Compound & Symmetry & Method & Remark & E$_{f}$ [eV per atom] \\
\hline
Ni$_{6}$InSn$_{5}$ & R32 & MACE-MPA-0 (machine-learned potential) & - & -0.21 \\
TiNb$_{2}$N$_{3}$ & P6$_{3}$mc & WC & doubtful: it includes the strain energy of another functional's geometry & -1.09 \\
Zr$_{5}$C & R$\bar{3}$m & DFT (r2SCAN) & - & -0.34 \\
Cu$_{2}$CdSnSTe$_{3}$ & Cm & PET-OMat-S (machine-learned potential) & - & -0.26 \\
LaNiSiN & P4/nmm & BEEF-vdW & doubtful: it includes the strain energy of another functional's geometry & -1.07 \\
TiSnPt$_{2}$S$_{7}$Te & Cm & DFT (LDA) & doubtful: it includes the strain energy of another functional's geometry & -0.66 \\
TiNbCN & Pmma & hybrid DFT (HSE06) & doubtful: it includes the strain energy of another functional's geometry & -1.12 \\
LiAgB$_{2}$O$_{4}$ & I$\bar{4}$ & hybrid DFT (HSE06) & - & -1.88 \\
Cs2Hg3Pb2S8 & P-1 & hybrid DFT (HSE06) & - & -0.46 \\
TiNb$_{2}$Mo$_{2}$N$_{5}$ & P3m1 & DFT (r2SCAN) & - & -1.05 \\
bismuth indate (BiInO$_{3}$) & Pnma & r2SCAN+D4 & doubtful: it includes the strain energy of another functional's geometry & -1.59 \\
Rb$_{2}$PdTe$_{2}$ & Immm & DFT (PBEsol) & doubtful: two programs disagree under PBEsol & -0.79 \\
cesium lithium sulfate (CsLiSO$_{4}$) & F$\bar{4}$3m & DFT (PBEsol) & - & -1.99 \\
CuGeSb & P2$_{1}$3 & DFT (LDA) & doubtful: it includes the strain energy of another functional's geometry & 0.14 \\
Zn$_{2}$Sn$_{2}$GeO$_{8}$ & C2 & MACE-MPA-0+D3(BJ) (machine-learned potential) & - & -1.73 \\
Mo$_{4}$SeTe$_{7}$ & Cm & rVV10 & - & -0.22 \\